First-principles data

compound  case  method  remark  quadrupole coupling C_Q of ¹¹⁵In [MHz]
InGaZnO₄ in the amorphous state  In atom (bonded to 4 O at 2.00 to 2.22 Å), defect-free, quenched sample 8  HSE06 on r²SCAN geometries  such values missed their lab check, which had only other elements; a learned potential made the glass  -360